Calculated properties

| formula | symmetry | system | method | remark | net magnetization [μ_B/atom] |
|---|---|---|---|---|---|
| MnAl2PbO6 | R3 | - | DFT-LDA | not the ground state | 0.30 |
| MgY₅Mn₃Ni₃ intermetallic | Imm2, no. 44 | - | DFT (PBEsol) | - | 0.81 |
| Cr2NiAu | P4/mmm | - | PBEsol+SOC | - | 0.00 |
| IrCo₃Ag₃Cu intermetallic | P4̄m2, no. 115 | - | OFR2 | - | 0.80 |
| K2MoOCl5 | I4mm | -3% uniaxial strain along [100] | revTPSS | - | 0.11 |
| rhodium cobalt silicide (Rh₄CoSi₂) | R3̄m, no. 166 | up-up-down magnetic order | hybrid DFT (HSE06) | - | 0.13 |
| barium manganese nickel arsenide (BaMnNiAs₂) | I4̄m2, no. 119 | up-up-down magnetic order | BEEF-vdW | - | 0.20 |
| Mg₆OsS₆O₂ | I4/mmm, no. 139 | - | TM | - | 0.13 |
| manganese chromium iron silicide (Mn₃Cr₅Fe₃Si₅) | R3m, no. 160 | ε_biax = +3% in the (0001) plane | DFT (r2SCAN) | doubtful | 1.43 |
| Sr2Cu2Cr2TeS5 | Pm | - | hybrid DFT (HSE06) | - | 0.50 |
| CrRu₂ZnCd intermetallic | Pmmn, no. 59 | using the CrRu₂ZnGa cell parameters | BEEF-vdW | - | 0.09 |
| Ni2SiO4 | Fd-3m | -1.5% uniaxial strain along [111] | PBEsol+U+SOC | - | 0.57 |